Computed values

crystal; case; theory; remark; result
amorphous mixed oxide of indium, gallium and zinc in the atomic proportions 3:2:1; O atom (bonded to 2 In and 2 Ga at 1.94 to 2.37 Å), quenched, defect-free, sample ID 3; DFT (r2SCAN); "such values missed their lab check; a learned potential made the glass"; "C_Q (e²qQ/h) of ¹⁷O -3.09 MHz; quadrupolar asymmetry 0.71"
amorphous In-Ga-Zn oxide (In:Ga:Zn = 10:1:1); O atom (bonded to 3 In at 2.01 to 2.11 Å), defect-free, quenched sample 7; HSE06 on r2SCAN geometries; "such values missed their lab check; a learned potential made the glass"; C_Q (e²qQ/h) of ¹⁷O -2.27 MHz
gallium zinc oxide (amorphous, 5 Ga per 1 Zn); "O atom (bonded to 3 Ga; 2.73 Å from the defect) at an O vacancy with one H 2.0 Å away (charge -1; as H on metal; the missing O was bonded to 3 Ga; the metals nearest to the vacant site are Ga at 1.2 Å, Ga at 1.5 Å, Ga at 2.9 Å, Ga at 3.3 Å and Ga at 3.5 Å)"; LAK on r2SCAN geometries; "such values missed their lab check; a learned potential made the glass; metals trap two of the electrons; includes a lasting rearrangement of the glass"; C_Q (e²qQ/h) of ¹⁷O 5.58 MHz
indium gallium oxide (amorphous, 1 In per 2 Ga); "O atom (bonded to 2 In and 1 Ga; 3.98 Å from the defect) at an O vacancy holding one H (charge +1; as H on metal; the missing O was bonded to 2 In and 2 Ga; nearest metals Ga at 1.9 Å, In at 2.1 Å, In at 2.3 Å, Ga at 2.5 Å and Ga at 3.7 Å)"; DFT (r2SCAN); "such values missed their lab check; a learned potential made the glass; the structure isn't a minimum in HSE06"; "C_Q (e²qQ/h) of ¹⁷O 5.62 MHz; quadrupolar asymmetry 0.28"
amorphous In-Zn oxide (In:Zn = 1:1); "O atom (bonded to 4 In; to 3 In without the defect; 2.56 Å from the defect) at an O vacancy with one H 3.4 Å away (charge -1; as H on metal; the missing O was bonded to 3 In and 1 Zn; the metals nearest to the vacant site are Zn at 1.6 Å, In at 1.9 Å, In at 1.9 Å, In at 2.8 Å and In at 3.4 Å)"; HSE06 on r2SCAN geometries; "such values missed their lab check; a learned potential made the glass; it may ionize in a larger cell; metals trap two of the electrons, and in HSE06 such forms are almost never as stable as charge +1"; C_Q (e²qQ/h) of ¹⁷O 2.41 MHz
InGaZnO4 quenched into the amorphous state at 3 K ps⁻¹; "O atom (bonded to 1 In, 1 Ga and 1 Zn; 3.02 Å from the defect) at an O vacancy holding one H (charge -1; as H on metal; the missing O was bonded to 1 In, 1 Ga and 1 Zn; nearest metals Zn at 1.7 Å, In at 2.0 Å, Ga at 2.6 Å, Ga at 3.4 Å and Ga at 3.6 Å)"; HSE06 on r2SCAN geometries; "such values missed their lab check; a learned potential made the glass; metals trap two of the electrons, and in HSE06 such forms are almost never as stable as charge +1"; C_Q (e²qQ/h) of ¹⁷O 5.54 MHz
amorphous In-Ga oxide (In:Ga = 1:5); "O atom (bonded to 3 Ga; 3.57 Å from the defect) at an O vacancy (charge +2; the missing O was bonded to 3 Ga; nearest metals Ga at 1.4 Å, Ga at 2.2 Å, Ga at 2.4 Å, Ga at 3.4 Å and Ga at 3.5 Å)"; HSE06 on r2SCAN geometries; "such values missed their lab check; a learned potential made the glass; the structure isn't a minimum in HSE06; includes a lasting rearrangement of the glass"; C_Q (e²qQ/h) of ¹⁷O 6.07 MHz
indium gallium oxide (amorphous, 2 In per 1 Ga); "O atom (bonded to 4 In; 2.56 Å from the defect) at interstitial H (charge +1; as a hydroxyl; nearest metals In at 2.5 Å, In at 2.7 Å, In at 2.7 Å, In at 2.8 Å and In at 2.9 Å)"; DFT (r2SCAN); "such values missed their lab check; a learned potential made the glass"; "C_Q (e²qQ/h) of ¹⁷O -2.14 MHz; quadrupolar asymmetry 0.74"
indium zinc oxide (amorphous, 1 In per 3 Zn); O atom (bonded to 2 In and 2 Zn at 1.91 to 2.22 Å), quenched, defect-free, sample ID 7; DFT (r2SCAN); "such values missed their lab check; a learned potential made the glass"; "C_Q (e²qQ/h) of ¹⁷O 3.90 MHz; quadrupolar asymmetry 0.66"
amorphous mixed oxide of indium, gallium and zinc in the atomic proportions 1:4:1; "O atom (of a hydroxyl; neighbours Ga at 1.85 Å (which has 5 O), Zn at 1.94 Å (4 O); H at 0.989 Å; 0.99 Å from the defect) at an O vacancy holding two H (charge +2; as one H on metal and a hydroxyl; the missing O was bonded to 3 Ga and 1 Zn; nearest metals Ga at 1.8 Å, Ga at 2.0 Å, Ga at 2.4 Å, Zn at 2.7 Å and Ga at 3.5 Å)"; HSE06 on r2SCAN geometries; "such values missed their lab check; a learned potential made the glass; the sign means little, as η is near 1"; "C_Q (e²qQ/h) of ¹⁷O 6.08 MHz; quadrupolar asymmetry 0.91"
indium gallium oxide (amorphous, 3 In per 1 Ga); "O atom (bonded to 4 In; 2.77 Å from the defect) (the lower in coupling of 2 such) at an O vacancy holding two H (charge +2; as one H on metal and a hydroxyl; the missing O was bonded to 3 In and 1 Ga; nearest metals In at 2.1 Å, Ga at 2.2 Å, In at 2.2 Å, In at 2.5 Å and In at 3.4 Å)"; DFT (r2SCAN); "such values missed their lab check; a learned potential made the glass"; "C_Q (e²qQ/h) of ¹⁷O -1.76 MHz; quadrupolar asymmetry 0.45"
amorphous In-Ga-Zn oxide (In:Ga:Zn = 1:1:4); "O atom (bonded to 1 In, 1 Ga and 2 Zn; 2.78 Å from the defect) at an O vacancy holding one H (charge -1; as H on metal; the missing O was bonded to 1 In and 2 Zn; nearest metals Zn at 1.6 Å, Zn at 1.8 Å, In at 1.8 Å, In at 2.8 Å and Zn at 2.8 Å)"; HSE06 on r2SCAN geometries; "such values missed their lab check; a learned potential made the glass; metals trap two of the electrons, and in HSE06 such forms are almost never as stable as charge +1"; C_Q (e²qQ/h) of ¹⁷O 3.22 MHz